Calculated properties

Compound; System; Functional; Remark; net Al GPC at 100 °C [atoms/nm²]; net Ni GPC at 100 °C [atoms/nm²]; net Al GPC at 200 °C [atoms/nm²]; net Ni GPC at 200 °C [atoms/nm²]; net Al GPC at 300 °C [atoms/nm²]; net Ni GPC at 300 °C [atoms/nm²]
thermal ALD of Ni2Al3 on Al-terminated Ni2Al3(10-11) from Ni(PF3)4, then AlCl3, then H2; doses: 10 Pa for 2 s then 100 Pa for 10 s then 100 Pa for 10 s, with 5 s purges; a mean-field microkinetic model on r2SCAN+rVV10//rev-vdW-DF2 (worse than guessing on published processes); "this model missed its lab check; no growth of Ni2Al3; that may be false, as this functional puts deposition too far uphill"; 0.00; 0.00; 0.00; 0.00; 0.00; 0.00